{"formula": "β-Si3N4", "sg": "P63/m", "case": "Hf on Si's site next to Si on N's site", "xc": "PBE0", "remark": "Hf_Si–Si_N(+3) may not be converged", "transition level above valence band (+3/+1) [eV]": 2.01}
{"formula": "β-Ga2O3", "sg": "C2/m", "case": "S on O's site next to a vacancy of Ga", "xc": "DFT-r2SCAN", "remark": "S_O–v_Ga(+3) can rearrange into a lower defect; S_O–v_Ga can rearrange into a lower defect", "transition level above valence band (+3/0) [eV]": 1.54}
{"formula": "FeOCl-type TiNBr", "case": "V_Br", "xc": "DFT-HSE06", "remark": "further charges may be stable", "transition level above valence band (+1/0) [eV]": 1.59, "transition level below conduction band (+1/0) [eV]": 0.01}
{"formula": "Ga₇AlO₁₂", "sg": "P1̄, no. 2", "case": "V_Ga, Wyckoff site 2i, x = 0.09, y = 0.09, z = 0.7", "xc": "DFT-HSE06", "transition level above valence band (-2/-3) [eV]": 1.82, "transition level below conduction band (-2/-3) [eV]": 2.56}